Computed values

At the band alignment in G0W0 (on r²SCAN's bands) level, an orthorhombic indium gallium aluminum oxide InGa2AlO6(112) slab (space group Pna21, #33) shows an ionisation energy by G0W0 of 9.02 eV and an electron affinity by G0W0 at the most stable face of 4.03 eV.

According to DFT-r2SCAN, the (10-10) surface of Mg3ZnO4 (space group P63mc) has an ionization potential of 6.0 eV.

According to DFT-r2SCAN, a monoclinic K7La5H2O10(135) slab (space group C2/m, #12) has a surface energy of 0.5 J/m².

At the r²SCAN+rVV10 level, triclinic CsSe4S5 (space group P-1, #2) shows a shear modulus of 4 GPa and a Young's modulus of 11 GPa.

According to r²SCAN+rVV10, the (10-11) surface of NaPb12MoS14 (space group R-3) has a surface energy of 0.5 J/m².

At the r²SCAN+rVV10 level, hexagonal ordered Mg0.25Zn0.75 (space group P63/mmc, #194) shows a shear modulus of 16 GPa and a Young's modulus of 43 GPa.

At the DFT-r2SCAN level, Y2Cd5O8 (space group Immm) shows an energy of formation of -2.0 eV per atom.

At the DFT-r2SCAN level, a L21 Co2MnAl(210) slab shows a surface energy of 2.4 J/m².

At the r²SCAN+rVV10 level, Sn2O3 (space group R-3) shows a shear modulus of 24 GPa and a Young's modulus of 59 GPa.

According to r²SCAN+rVV10, orthorhombic In6AsP5 (space group C222, #21) has a net moment of 0.0 μB per atom.

At the DFT-HSE06 level, orthorhombic lutetium hafnium oxide Lu2Hf2O7 (space group Ama2, #40) shows a volume of 13 Å³ per atom.

At the DFT-r2SCAN level, tetragonal terbium nickel boride TbNiB (space group P4/nmm, #129) shows a volume of 16 Å³ per atom.